Calculated properties

WMoN (tungsten molybdenum nitride) (space group C2/m); HSE06 (remark: doubtful: it includes the strain energy of another functional's geometry); heat of formation -0.1 eV/atom